Simulation summary

Crystal; Space group; Functional; Remark; NaBa₃N–NaBa₃P mixing energy (P63/mmc endmembers as reference) [meV/atom]
Na₂Ba₆PN; P-3m1; WC; doubtful: it includes the strain energy of another functional's geometry; 25.47